amorphous In-Ga-Zn-O (In:Ga:Zn = 2:2:1), O atom (bonded to 1 In, 2 Ga and 1 Zn; 3.81 Å from the defect) at interstitial H (charge -1; as H on metal; nearest metals In at 1.8 Å, In at 2.0 Å, Ga at 2.8 Å, In at 3.1 Å and Zn at 3.2 Å) by r2SCAN meta-GGA (remark: such values missed their lab check; a learned potential made the glass; usually not the lowest form at this charge) => quadrupole coupling C_Q of ¹⁷O 3.91 MHz, field-gradient asymmetry η 0.42
amorphous In-Ga-Zn-O (In:Ga:Zn = 2:1:1), O atom (bonded to 3 In; 3.94 Å from the defect) at an O vacancy holding one H (charge -1; as H on metal; the missing O was bonded to 1 In, 1 Ga and 1 Zn; nearest metals In at 2.2 Å, In at 2.6 Å, Ga at 3.3 Å, Zn at 3.6 Å and Ga at 3.8 Å) by r2SCAN meta-GGA (remark: such values missed their lab check; a learned potential made the glass; it may ionize in a larger cell; metals trap two of the electrons, and in HSE06 such forms are almost never as stable as charge +1; includes a lasting rearrangement of the glass) => quadrupole coupling C_Q of ¹⁷O 2.77 MHz, field-gradient asymmetry η 0.81